{"formula": "iron cobalt germanide (Fe3Co2Ge3)", "sg": "No. 193", "xc": "DFT-r2SCAN", "volume [Å^3/atom]": 12.3}
{"formula": "Sn2InCuCo2Ta2Hf", "sg": "No. 156", "xc": "DFT-r2SCAN", "volume [Å^3/atom]": 18.0}
{"formula": "CrSb2O6", "sg": "No. 147", "xc": "r2SCAN+U", "volume [Å^3/atom]": 11.7}
{"formula": "CsNiRhGe2", "sg": "I-4m2", "xc": "DFT-r2SCAN", "volume [Å^3/atom]": 23.8}